A (010)-oriented surface of As2Ga2InSb (Cm) (d_slab = 8.4 Å) was studied in WC, where its ionization energy equals 4.78 eV.
A (100)-oriented surface of GaTaO4 (gallium tantalate) (C2/m) (d_slab = 18.0 Å) was studied in HSE, where its ionization energy equals 5.62 eV.
Within HSE12s, a (001)-oriented surface of lanthanum chromium fluoride (LaCrF6) (Fm-3m) (d_slab = 12.6 Å) is found to have an ionization energy of 9.13 eV.
A (11-20)-oriented surface of Pb3Se4Sn2Te (R3m) (d_slab = 8.6 Å) was studied in DFT-LDA, where its ionization energy equals 4.77 eV.
A (110)-oriented surface of lead cadmium sulfide (Pb4CdS5) (I4) (d_slab = 19.4 Å) was studied in TM, where its ionization energy equals 4.51 eV.
Within AM05, a (100)-oriented surface of HfSbTe (Immm) (d_slab = 3.8 Å) is found to have an ionization energy of 4.33 eV.
Measurements on GaS (P63/mmc) find an ionisation energy of 6.5 eV. Within rVV10, a sheet of GaS (C2/m) (3 layers) is found to have an ionization energy of 5.93 eV.
Within DFT-LDA, a (010)-oriented surface of magnesium cadmium zinc telluride (MgCdZnTe3) (Imm2) (d_slab = 8.9 Å) is found to have an ionization energy of 5.60 eV.
Within r²SCAN, a 2D sheet of S3Se7Sn3Zr2 (Cm) (1-layer) (remark: doubtful) is found to have an ionization energy of 6.21 eV.
A 2D sheet of S4Se2Sn3 (C2/m) (1-layer) was studied in HSE06@PBE, where its ionization energy equals 6.70 eV.
Within HISS, a (110) film of BaInTaO5 (about 11 Å thick (on the ordered crystal's own axes), with Pb for the outermost Ba) is found to have an ionization energy of 7.78 eV.
Within GGA-PBEsol, a (11-20)-oriented surface of ordered Cd0.4Zn0.6S0.4Te0.6 (R3m) (d_slab = 6.3 Å) is found to have an ionization energy of 5.45 eV.
A 2D sheet of MgMoO4 (magnesium molybdate) (C2/c) (1-layer) was studied in MGGAC, where its ionization energy equals 8.73 eV.
Within GGA-PBEsol, a (100)-oriented surface of potassium lithium zinc telluride (KLiZnTe2) (C2/m) (d_slab = 12.0 Å) is found to have an ionization energy of 4.19 eV.
A 2D sheet of YI3 (yttrium(III) iodide) (R-3) (1-layer) was studied in r²SCAN+rVV10, where its ionization energy equals 6.90 eV.
A (100)-oriented surface of ordered Mg0.4Zn0.6S0.8Se0.2 (I-4m2) (d_slab = 5.8 Å) was studied in optPBE-vdW, where its ionization energy equals 5.89 eV.
Within HISS, a 2D sheet of ordered In0.5Ga0.5S0.5Te0.5 (remark: doubtful) is found to have an ionization energy of 5.83 eV.
A (010)-oriented surface of As2Cs2In2O (C2/m) (d_slab = 6.5 Å) was studied in r²SCAN, where its ionization energy equals 3.91 eV.
Within r²SCAN, a (0001)-oriented surface of Cs3Bi2Cl9 (cesium nonachlorodibismuthate) (P321) (d_slab = 9.4 Å) is found to have an ionization energy of 6.56 eV.
Within HISS, a (010)-oriented surface of ordered Cd0.75Zn0.25Se0.75Te0.25 (Cm) (d_slab = 8.6 Å) is found to have an ionization energy of 6.49 eV.
Within DFT-LDA, the point defect Br_Se in a sheet of NiSe2 (nickel diselenide) (5.56% Br substitution) is found to have an ionization energy of 5.35 eV.
Within vdW-DF-C09, the (100) surface of LiBaGaP2 (C2/m) (10.8 Å film) is found to have an ionization energy of 2.98 eV.
A (11-20)-oriented surface of indium bismuth telluride (InBiTe2) (R3m) (d_slab = 13.1 Å) was studied in GGA-PBEsol, where its ionization energy equals 4.47 eV.
Within HSE, a (100)-oriented surface of SrSeO3 (strontium selenite) (P21/m) (d_slab = 4.2 Å) is found to have an ionization energy of 6.40 eV.
Within r²SCAN, a 2D sheet of Sb6SeTe8 is found to have an ionization energy of 5.13 eV.
Within DFT-LDA, a (100)-oriented surface of ordered In0.8Al0.2P0.8As0.2 (I-4m2) (d_slab = 8.3 Å) is found to have an ionization energy of 5.27 eV.
The (100) surface of Pb3SSeTe (C2/m) (19.5 Å film) was studied in HISS, where its ionization energy equals 4.86 eV.
Within r²SCAN-L, a (110)-oriented surface of AlVO4 (aluminium vanadate) (Cmcm) (d_slab = 13.6 Å) is found to have an ionization energy of 7.65 eV.
Within HSE, the (10-10) surface of Cs2ThI6 (P-3m1) (7.2 Å film) is found to have an ionization energy of 6.25 eV.
Within HSE, a (100)-oriented surface of Ba2OP2Sr2 (I4/mmm) (d_slab = 12.1 Å) is found to have an ionization energy of 2.43 eV.
Within GGA-PBEsol, a (001)-oriented surface of CsI2Br (cesium bromodiiodide) (Pnma) (d_slab = 14.5 Å) is found to have an ionization energy of 6.04 eV.
Within HISS, a (11-20)-oriented surface of AgCl6CsTe (P312) (d_slab = 3.5 Å) (remark: doubtful: a missing or small moment may come from starting with too little spin, or none) is found to have an ionization energy of 6.65 eV.